First-principles data

Within rev-vdW-DF2//r²SCAN+rVV10, a neutral S atom on Si's site in clean Si(001)-2×1, with its top two layers of Ge (2.36 nm² cell) (remark: r2SCAN+rVV10 missed its lab check; includes a rearrangement of the surface; may include the trapping of the dopant's carrier; the dopant has lost some of that site's bonds) is found to have a segregation energy from the ninth atomic layer to the sixth atomic layer (negative if favourable) of 0.00 eV. extra O atom at an interstitial site near the amorphous Al2O3/amorphous InGaZnO4 interface (located 1.5 Å from interface 2 within a-InGaZnO4, at q = 0 bonded to 1 Al + 1 O, at q = -2 bonded to 1 Al + 2 In) was studied in r2SCAN (remark: one site in one model; the glass itself may hold the carrier; includes a wider rearrangement of the stack; not converged with the cell's size; the same calculation in HSE06 missed its lab check), where its transition level above valence band of amorphous InGaZnO4 (0/-2) equals 0.54 eV. Within r2SCAN, a Si dangling bond with two Si back bonds and one O back bond near the Si(001)/HfO2 interface after Br addition (interface 1 (HfO2 on the upper Si(001) face), 0.5 Å into the Si) (remark: one site in one model; the site was built around H, so may be tight; a lower structure may be missing; the passivant also bonds to other atoms; not checked against measurements) is found to have a binding energy (positive if bound) relative to a free Br atom (charge 0 before and after) of 3.11 eV, a binding energy (positive if bound) relative to a free Br atom (Fermi level at the VBM of Si) of 3.11 eV, a binding energy (positive if bound) relative to a free Br atom (Fermi level at mid-gap of Si) of 3.11 eV and a binding energy (positive if bound) relative to a free Br atom (Fermi level at the CBM of Si) of 3.11 eV. Within r²SCAN+rVV10, HfO2:Al (Pca2₁, 12.5% cation-site substitution, 3.12% of O sites vacant for charge balance) (εxx = εyy = +2% referred to the polar phase's (001) plane, this phase's own lowest-energy orientation, one SQS realization, Hf28Al4O62) (remark: not checked against measurements; a more distorted form of the stress-free polar phase is lower; the best-oriented polar phase is strongly distorted) is found to have an energy relative to the polar Pca21 film of -19.1 meV per formula unit.